Calculated properties

| formula | space group | case | theory | energy of substitution [eV] |
|---|---|---|---|---|
| 2H-SiC | P63mc | P substituting for Si, under -0.75% of biaxial strain in the (0001) plane, 1 in 18 | PBEsol | 2.22 |